Calculated properties

With PBEsol, we obtain for Ba2F2ICl (space group No. 99) (remark: doubtful: the cell and its end members may not have kept one structure) a ΔE_mix vs. P4/nmm BaFI and P4/nmm BaFCl of 22.48 meV atom⁻¹.